According to DD-PBE0 on HSE06 geometries, a silver substitutional on titanium in antiferrodistortive SrTiO₃ (charge -1, spin 1, about C1 symmetry, nucleus: Ti with 6 O at 1.88 to 2.05 Å, 3.93 Å from the atom with the most spin, mean of 2 alike) (remark: hardly checked against measurements for such a metal; some of the distortion may be the host's own) has an isotropic ⁴⁷Ti hyperfine coupling a of -4.70 MHz and an axial ⁴⁷Ti hyperfine coupling b (A∥ = a + 2b) of -1.11 MHz.
According to HSE, P on Si's site next to Ti on Si's site in 4H-SiC (P63mc) (4H polytype, charge 0, spin 1/2, on the quasi-cubic site of Si and the quasi-cubic site of Si, about C1 symmetry, nucleus: Ti with 4 C at 2.02 to 2.11 Å, part of the defect and with the most spin) (remark: transition-metal guests' couplings missed their lab check; much of the isotropic part may be the PAW potential's error; the orbital term is left out, and may be large) has an isotropic ⁴⁷Ti hyperfine coupling a of 28.4 MHz.
According to DD-PBE0 on HSE06 geometries, B on Mg's site next to Ti on Mg's site in MgO (Fm-3m) (charge -1, spin 1, about Cs symmetry, nucleus: Ti with 6 O at 2.08 to 2.28 Å and 1 B at 2.17 Å, part of the defect and with the most spin) (remark: transition-metal guests' couplings missed their lab check; much of the isotropic part may be the PAW potential's error; the orbital term is left out, and may be large) has an isotropic ⁴⁷Ti hyperfine coupling a of 32.3 MHz.
According to DD-PBE0 on HSE06 geometries, a manganese substitutional on titanium in rutile (TiO₂) (charge +1, spin 2, about C1 symmetry, nucleus: Ti with 6 O at 1.81 to 2.19 Å, 3.82 Å from the atom with the most spin, mean of 2 alike) (remark: hardly checked against measurements for such a metal; a lower, rearranged state exists) has an isotropic ⁴⁷Ti hyperfine coupling a of 0.52 MHz and an axial ⁴⁷Ti hyperfine coupling b (A∥ = a + 2b) of 0.04 MHz.
According to r2SCAN on HSE06 geometries, a titanium substitutional on hafnium next to lithium in an interstitial position in monoclinic HfO₂ (#14) (charge 0, spin 1/2, about C1 symmetry, nucleus: Ti with 7 O at 2.02 to 2.41 Å and 1 Li at 2.31 Å, part of the defect and with the most spin) (remark: transition-metal guests' couplings missed their lab check; much of the isotropic part may be the PAW potential's error; the orbital term is left out, and may be large; in a test radical the isotropic part was over 25% off the all-electron value) has an isotropic ⁴⁷Ti hyperfine coupling a of 22.0 MHz.
At the DD-PBE0 on HSE06 geometries level, a titanium substitutional on zirconium next to an oxygen vacancy in monoclinic ZrO₂ (#14) (charge 0, spin 1, on the O site with 3 Zr at a mean 2.09 Å, about C1 symmetry, nucleus: Ti with 6 O at 2.04 to 2.28 Å, part of the defect and with the most spin) (remark: transition-metal guests' couplings missed their lab check; much of the isotropic part may be the PAW potential's error; the orbital term is left out, and may be large) shows an isotropic ⁴⁷Ti hyperfine coupling a of 13.1 MHz.
At the PBEsol on HSE06 geometries level, a magnesium substitutional on aluminum next to a titanium substitutional on aluminum in 2H-AlN (charge -1, spin 1/2, about Cs symmetry, nucleus: Ti with 4 N at 1.90 to 2.09 Å, part of the defect and with the most spin) (remark: transition-metal guests' couplings missed their lab check; much of the isotropic part may be the PAW potential's error; the orbital term is left out, and may be large) shows an isotropic ⁴⁷Ti hyperfine coupling a of 27.9 MHz.
At the r2SCAN on HSE06 geometries level, a titanium substitutional on gallium next to a zinc substitutional on gallium in β-Ga₂O₃ (#12) (charge +1, spin 1/2, on the Ga site with 4 O at a mean 1.84 Å and the Ga site with 6 O at a mean 2.00 Å, about C1 symmetry, nucleus: Ti with 6 O at 1.81 to 2.14 Å, part of the defect, 4.65 Å from the atom with the most spin) (remark: transition-metal guests' couplings missed their lab check; in a test radical the isotropic part was over 25% off the all-electron value) shows an isotropic ⁴⁷Ti hyperfine coupling a of 0.01 MHz and an axial ⁴⁷Ti hyperfine coupling b (A∥ = a + 2b) of -0.04 MHz.
At the PBEsol on HSE06 geometries level, an aluminum substitutional on hafnium next to a titanium substitutional on hafnium in HfZrO₄ (#7) (polar orthorhombic phase, Hf and Zr in alternate (001) planes, charge -2, spin 1/2, about C1 symmetry, nucleus: Ti with 6 O at 1.98 to 2.19 Å, part of the defect and with the most spin) (remark: transition-metal guests' couplings missed their lab check; much of the isotropic part may be the PAW potential's error; the orbital term is left out, and may be large) shows an isotropic ⁴⁷Ti hyperfine coupling a of 30.0 MHz.